{"compound": "NiAs-type ScTe", "system": "+3% biaxial strain in the (0001) plane", "method": "PET-OMat-S (machine-learned potential)", "lowest zone-center optical phonon frequency (negative if imaginary) [cm-1]": 112.2}
{"compound": "InAlAsBi", "space_group": "R3m", "method": "PBEsol", "lowest zone-center optical phonon frequency (negative if imaginary) [cm-1]": 35.85}
{"compound": "CuBiCl4", "space_group": "Cmmm", "method": "r2SCAN", "lowest zone-center optical phonon frequency (negative if imaginary) [cm-1]": 17.64}
{"compound": "TiMoN2", "space_group": "R-3m", "method": "PET-OMAD-S (machine-learned potential)", "lowest zone-center optical phonon frequency (negative if imaginary) [cm-1]": -72.68}